With r²SCAN+rVV10, we obtain for the band of the C-H stretch of CH3 bonded to N (one mode per cell) at the reacting site after the step Hf(NEtMe)4 → Hf(NEtMe)3* + NEtMe* on bare p(2x2) Si(100) slab with buckled Si–Si dimers (1.2 nm² cell) (remark: not checked against measurements; this method's intensities are noisy on Si and Ge, and weak ones by twofold or more; the product may have lower forms) an infrared intensity per cell for polarization perpendicular to the surface of 8.3 km/mol.
With rev-vdW-DF2, we obtain for the band of the wag of NH2 bonded to Si (mixed with the Si-N stretch of NH2 bonded to Si; 2 modes per cell) at the reacting site after the step N-H* + HfCl4 → N-HfCl3* + HCl on (101) facet of SiO$_{2}$ (α-cristobalite) terminated by NH$_{2}$ at an areal density of 4.9 nm⁻² (1.6 nm² cell) (remark: not checked against measurements; one of several forms of this termination; the product may have lower forms; less sure, as it couples to atoms that were held) an infrared intensity per cell for polarization perpendicular to the surface of 11 km/mol.